Computed values

cubic cadmium selenide (space group F-43m, cubic) by SCAN+rVV10 -> heat of formation -0.67 eV/atom; vs lab value: CdSe (P63mc): formation enthalpy -144.8 kJ/mol